CHOH(a) → CH(a) + OH(a) on the rhodium (100) surface by RPBE//rev-vdW-DF2 → forward barrier E_a,fwd, referenced to the adsorbed reactant 0.64 eV
reaction Ru(C2H5)Cp(CO)2* → Ru(C2H4)Cp(CO)2* + H* on Ru(10-11) by optB88-vdW//rev-vdW-DF2 (remark: the same calculation in rev-vdW-DF2 missed its lab check; the barrier may be far too high, as the path may not begin at the reactant's lowest pose) → forward barrier E_a,fwd, referenced to the adsorbed reactant 0.74 eV